c-elemental silicon, iodine on a lattice site, defects of charge +1 at 1 × 10²⁰ cm⁻³, no scattering by free electrons or holes by PBEsol (partly with r2SCAN force constants) + T-matrix and Boltzmann transport (remark: the same calculation in r2SCAN missed its lab check on dopants that give free carriers; rough, as its electronic state depends on the k-points) => lattice thermal conductivity at 300 K with defect scattering from the mass difference only 62.7 W/m·K, κ_lat at 300 K with the defect modeled as a pure force-constant perturbation 61.2 W/m·K
a-InGaZnO4 (low density, 4.75 g/cc), Zn atom (neighbours O at 1.92 and 1.94 Å; H at 1.53 Å; nearest metal Zn at 2.87 Å; 1.53 Å from the defect) at an O vacancy holding one H (charge -1; as H on metal; the missing O was bonded to 2 In and 1 Zn; nearest metals In at 1.4 Å, In at 2.4 Å, Zn at 2.6 Å, Ga at 3.1 Å and In at 3.7 Å) by r2SCAN (remark: not checked against measurements; a learned potential made the glass; metals trap two of the electrons, and in HSE06 such forms are almost never as stable as charge +1; without the cell's charged background, about 0.2 eV higher per unit of positive charge; with the core hole its sign may differ) => ΔE_B(Zn 1s, initial state) with respect to the pristine-film Zn average -0.18 eV, ΔE_B(Zn 1s, initial state) with respect to the same site in the defect-free cell -0.25 eV
silver adatom on a free-standing trigonal-prismatic (2H) WSe2 monolayer by HSE06 (remark: such values missed their lab check) => transition level ε(+/0) measured from the VBM 0.78 eV, donor ionization energy (+/0) 1.30 eV, ε(+1/0) − E_vac -4.70 eV, acceptor ionization energy (0/-) 2.16 eV, transition level ε(0/-) measured down from the CBM -0.08 eV, ε(0/-1) − E_vac -3.31 eV
isolated B⁰–Br⁰ atom pair, lowest-lying state found, unrestricted orbitals by scalar-relativistic ωB97M-V (remark: unlike r2SCAN's) => excess of α over β electrons at an interatomic distance of 0.7 Å 0.00
(101)-oriented alpha-cristobalite SiO2 with 4.9 Q3 Si-OH surface sites per nm², band of the bend of OH bonded to Si (the 3rd highest in wavenumber of 3 such; one mode per cell) at the reacting site after the step O-H* + SiMe2(NMe2)2 → O-SiMe2(NMe2)* + HNMe2, 1.6 nm² supercell by r2SCAN+rVV10 (remark: such values missed their lab check in r2SCAN+rVV10; the product may have lower forms) => harmonic frequency 928 cm⁻¹, harmonic wavenumber after deuteration (H → D) 673 cm⁻¹
decomposition of adsorbed CH2C(C)C(C)CO to adsorbed CH2C(C)CC and adsorbed CO on the Ru(0001) surface by r2SCAN+rVV10//rev-vdW-DF2 (remark: not checked against measurements) => ΔE_rxn (species adsorbed separately) -0.61 eV
gas-phase dissociative electron attachment e⁻ + SnMe3Cl → SnMe3 + Cl⁻ by B2GP-PLYP-D3(BJ)//ωB97X-D3(BJ) (remark: not checked against measurements) => thermochemical threshold at 0 K 0.73 eV
monoclinic hafnium(IV) oxide, interstitial copper atom, N↑ − N↓ equivalent to 1 μB at q = +2 and 0 μB at q = +1 by HISS (remark: one vibration describes it poorly; such barriers missed their lab check, and real ones can be far lower) => ΔE_b for electron capture, q = +2 (classical, from potential energy curves along the configuration coordinate) 2.46 eV, Marcus barrier for electron capture in charge state +2 0.43 eV
orthorhombic Pca2₁ ZrO2, (101) growth plane, +1% biaxial strain by r2SCAN+rVV10 => cell volume normalised by the number of cation sites 34.28 Å3, mean polar shift of the anions from ideal fluorite positions 0.278 Å, mean in-plane stress (tensile positive) 3.5 GPa
Ir on W's site in amorphous W50Si20N30, mean over sites by PBEsol on r2SCAN geometries (remark: not checked against measurements; a learned potential made the glass; the glass settled further at some sites) => formation energy of the substitutional atom, bulk Ir and W references 0.67 eV
clean cobalt (0001) surface, reaction Ru(tmm)(CO)3 → C7H5O3Ru* + H* (by C-H scission; Ru(tmm)(CO)3 = tricarbonyl(trimethylenemethane)ruthenium) at a full inhibitor layer of butanethiol (bound by BuSH → C4H9S* + ½ H2; 6.1 per nm²), 10 Pa gas pressure, 1.47 nm² cell by transition-state theory on rev-vdW-DF2//r2SCAN+rVV10 (remark: not checked against measurements; from a constrained structure, not a true saddle; the final products' energy is unknown; the inhibitors move aside, over an unknown barrier; the top may be a constrained point on the way into the layer; with estimated vibrations) => base-10 logarithm of the per-site net rate in s⁻¹ at 150 °C, assuming no competing reactions -79.8, base-10 logarithm of the per-site net rate in s⁻¹ at 250 °C, assuming no competing reactions -64.8, base-10 logarithm of the per-site net rate in s⁻¹ at 350 °C, assuming no competing reactions -54.6
Cu2O(100) with bridging OH at an areal density of 5.6/nm², standing in for copper's native oxide, reaction O-H* + Ta(NMe2)5 → O-Ta(NMe2)4* + HNMe2 (Ta(NMe2)5 = pentakis(dimethylamido)tantalum), 1.43 nm² surface unit cell by rev-vdW-DF2//r2SCAN+rVV10 (remark: r2SCAN+rVV10 missed its lab check on barriers) => energy barrier with respect to the adsorbed state 0.34 eV, transition-state energy referenced to the reactants at infinite separation -0.50 eV
B2Ni3Zn (C2/m), relaxed using the r2SCAN functional, b the shortest axis and a the longest by PBEsol + Boltzmann transport with a constant relaxation time (remark: the same calculation in r2SCAN missed its lab check on Hall coefficients for a constant mean free path) => 295 K ordinary Hall coeff. (low field, avg. over directions, − for electrons, + for holes) 0.812 ×10⁻¹⁰ m³/C
α-AlF3, (11-20) surface, reaction Al* + 3 F* + 2 HCl(g) → Al vacancy + AlFCl2(g) + 2 HF(g) at a top Al atom (originally bonded to 5 F), surface unit cell of 1.39 nm² by rev-vdW-DF2//r2SCAN+rVV10 (remark: r2SCAN+rVV10 missed its lab check on which materials etch) => ΔE_overall per atom removed 4.00 eV
AlN(10-10) passivated with NH2 on Al and H on N, one on each top-layer atom, reaction N-H* + ZrCp(NMe2)3 → N-Zr(C5H5)(NMe2)2* + HNMe2 (first ligand exchange), surface cell area 0.93 nm² by ωB97M-V//r2SCAN+rVV10 (remark: r2SCAN+rVV10 missed its lab check on barriers; includes a rearrangement after desorption) => energetic span of the reaction path, desorption included (largest rise from any state to a later one) 0.99 eV
AlSb (aluminium antimonide) (F-43m), intrinsic stacking fault (ISF) on (111), 2% in-plane biaxial compression by r2SCAN (remark: not checked against measurements) => planar fault energy 18.9 mJ/m²